Calculations on TaWMo2 in Imm2, orthorhombic with HSE yield a calculated energy band gap of 0.00 eV.
With HISS, we obtain for the (001) surface of Bi2O2Se in C2/c (11.5 Å film) a calculated energy band gap of 2.88 eV.
Calculations on a (0001) slab of Pd6Ga8Al in R-3, rhombohedral (film thickness 10.3 Å) with GGA-PBEsol yield a calculated energy band gap of 0.00 eV.
With HSE03+SOC, we obtain for a (100) slab of Ti2TaGe2 in P4/mbm, tetragonal (film thickness 13.5 Å) a calculated energy band gap of 0.00 eV.